First-principles data

r2SCAN+rVV10 run on CoSnF6 (#148), iron substitutional on cobalt, 1-in-4 replacement (remark: doubtful: it includes the strain energy of another functional's geometry) finished: substitution energy = -0.04 eV
DFT-LDA run on ordered Mg0.2Hg0.8Te (#8), indium substitutional on mercury (site 3 of 4), 1-in-12 replacement (remark: doubtful: it includes the strain energy of another functional's geometry) finished: substitution energy = -0.24 eV